DFT results

PtGeO4(100) surface (Cmmm, No. 65); r2SCAN meta-GGA; surface energy per unit area 1.3 J m⁻²
Fe2Rh3Zn(0001) surface (P-3m1, No. 164); r2SCAN meta-GGA; surface energy per unit area 2.4 J m⁻²
W3Te2Se4 (Cm), (010) surface; r2SCAN+rVV10; surface energy per unit area 1.2 J m⁻²
La6TcO12(21-31) surface (R-3, No. 148); r2SCAN meta-GGA; surface energy per unit area 0.7 J m⁻²
CsSr3Zn3Si20(221) surface (P4_2/mmc, No. 131); r2SCAN meta-GGA (remark: perhaps lowered by a distortion); surface energy per unit area 0.9 J m⁻²
Be2GeSiP4 (I-42m), (001) surface; r2SCAN+rVV10 (remark: may be polar); surface energy per unit area 1.8 J m⁻²
TiV2Tc2(105) surface (I4/mmm, No. 139); r2SCAN meta-GGA; surface energy per unit area 3.0 J m⁻²
silicon dicarbodiimide (Si(CN2)2) (P-4n2, No. 118), (110) facet; r2SCAN meta-GGA; surface energy per unit area 1.1 J m⁻²
Pb3InRu4O14(010) surface (C2, No. 5); r2SCAN meta-GGA; surface energy per unit area 1.0 J m⁻²
Sc4Ru3In(110) surface (P4/mmm, No. 123); r2SCAN meta-GGA; surface energy per unit area 1.8 J m⁻²
SrCaN(10-13) surface (P3m1, No. 156); r2SCAN+rVV10; surface energy per unit area 0.7 J m⁻²
tantalum monophosphide (TaP) (P6_3/mmc, No. 194), (20-21) facet; r2SCAN meta-GGA; surface energy per unit area 2.1 J m⁻²
CsCl-type MgPd(211) surface (Pm-3m, No. 221); r2SCAN meta-GGA; surface energy per unit area 1.4 J m⁻²
Y4GaO6(AsO4) (Cc, No. 9), (11-1) facet; r2SCAN meta-GGA; surface energy per unit area 1.2 J m⁻²
caesium tellurate (Cs2TeO4) (Pnma, No. 62), (100) facet; r2SCAN meta-GGA; surface energy per unit area 0.2 J m⁻²
Cu3PSe4 (I-42m), (213) surface; r2SCAN+rVV10 (remark: may be polar); surface energy per unit area 0.5 J m⁻²
Ta3Re4Al(314) surface (I4/mmm, No. 139); DFT (PBEsol); surface energy per unit area 3.4 J m⁻²
KB3SeO7(110) surface (P2_1/c, No. 14); r2SCAN meta-GGA (remark: perhaps lowered by a distortion); surface energy per unit area 0.4 J m⁻²
NaBiHf2O6(11-23) surface (R3, No. 146); r2SCAN meta-GGA; surface energy per unit area 1.2 J m⁻²
LiMgMnIn13GaAs16(10-1) surface (P1, No. 1); r2SCAN+rVV10; surface energy per unit area 0.7 J m⁻²
RbSnP (P63mc), (10-11) surface; r2SCAN meta-GGA (remark: may be polar); surface energy per unit area 0.5 J m⁻²
SnGe19Si12 (I-43m), (110) surface; r2SCAN meta-GGA (remark: may be polar); surface energy per unit area 1.3 J m⁻²
MgRhSn2(010) surface (Cmcm, No. 63); r2SCAN meta-GGA; surface energy per unit area 0.7 J m⁻²
AgReTe4(010) surface (P2_1/c, No. 14); r2SCAN+rVV10; surface energy per unit area 0.7 J m⁻²